First-principles data

K4InBrCl4 in Cm by HSE06 => energy of mixing from K4InBr5 and K4InCl5 in the I4/m structure 3.683 meV/atom